{"formula": "Pu(HSO4)2(SO4)", "sg": "P-1", "xc": "r²SCAN+U", "E_f [eV per atom]": -1.8}
{"formula": "Na3La9O3(BO3)8", "sg": "P-62m", "xc": "r²SCAN", "La 5d PDOS per atom integrated over occupied states": 1.1, "VBM-referenced center of mass of the occupied La 5d partial DOS [eV]": -2.64, "La 4f PDOS per atom integrated over occupied states": 0.2, "VBM-referenced center of mass of the occupied La 4f partial DOS [eV]": -1.65, "B 2p PDOS per atom integrated over occupied states": 1.0, "VBM-referenced center of mass of the occupied B 2p partial DOS [eV]": -4.25}
{"formula": "BaScHS2", "sg": "P4/mmm", "xc": "r²SCAN", "average Bader charge of Ba [e]": 1.51, "average Bader charge of Sc [e]": 1.87, "average Bader charge of H [e]": -0.67, "average Bader charge of S [e]": -1.36}
{"formula": "FrNa2NbS4", "sg": "I-42m", "xc": "r²SCAN+rVV10", "ab-plane hole mass [m₀]": 1.6, "hole effective mass along the c axis [m₀]": 3.5}